Computed values

crystal; symmetry; measured; method; result
O2 Rb1 Sb1; C2/c; -; r2SCAN shifted to the HSE06 gap; "static refractive index n(0) 1.87; electronic dielectric constant 3.51; 589 nm refractive index 1.93; zero-frequency electronic birefringence Δn(0) 0.159; birefringence Δn at 589 nm 0.179; νd 20"
K1 P1 Zn1; P6̄m2; -; r2SCAN+rVV10 shifted to the HSE06 gap; "static refractive index n(0) 2.60; electronic dielectric constant 6.75; 589 nm refractive index 2.97; zero-frequency electronic birefringence Δn(0) 0.667; birefringence Δn at 589 nm 1.021; photon energy at which the direct absorption coefficient reaches 1 μm⁻¹ 1.79 eV"
Cu3 Fr1 K2 P2; R3̄m; -; r2SCAN+rVV10 shifted to the HSE06 gap; "static refractive index n(0) 2.62; electronic dielectric constant 6.87; 589 nm refractive index 3.21; zero-frequency electronic birefringence Δn(0) 0.161; birefringence Δn at 589 nm 0.539; photon energy at which the direct absorption coefficient reaches 1 μm⁻¹ 1.97 eV"
KBe2MoF8; R-3; -; r2SCAN+U shifted to the HSE06 gap; "static refractive index n(0) 1.46; electronic dielectric constant 2.14; 589 nm refractive index 1.47; zero-frequency electronic birefringence Δn(0) 0.006; birefringence Δn at 589 nm 0.006; νd 77"
BaFe2Cl8; C2/c; -; r2SCAN+U+rVV10 shifted to the HSE06 gap; "static refractive index n(0) 1.77; electronic dielectric constant 3.12; 589 nm refractive index 1.82; zero-frequency electronic birefringence Δn(0) 0.033; birefringence Δn at 589 nm 0.043; νd 16"
Ba4 O10 Pd2 Pt1; P2₁/c; -; r2SCAN shifted to the HSE06 gap; "static refractive index n(0) 2.40; electronic dielectric constant 5.77; 589 nm refractive index 2.65; zero-frequency electronic birefringence Δn(0) 0.073; birefringence Δn at 589 nm 0.200; photon energy at which the direct absorption coefficient reaches 1 μm⁻¹ 2.35 eV"
Cr2O3; R-3; "Cr2O3 (R-3c): electronic permittivity = 6.5 (square of refractive index); Cr2O3 (hexagonal, R-3c): refractive index = 2.55"; r2SCAN+U shifted to the HSE06 gap; "static refractive index n(0) 2.18; electronic dielectric constant 4.76; 589 nm refractive index 2.24; zero-frequency electronic birefringence Δn(0) 0.031; birefringence Δn at 589 nm 0.033; νd 26"
Cu1 Hg2 O6 Te1; C2/m; -; r2SCAN shifted to the HSE06 gap; "static refractive index n(0) 2.31; electronic dielectric constant 5.34; 589 nm refractive index 2.50; zero-frequency electronic birefringence Δn(0) 0.250; birefringence Δn at 589 nm 0.349; photon energy at which the direct absorption coefficient reaches 1 μm⁻¹ 2.46 eV"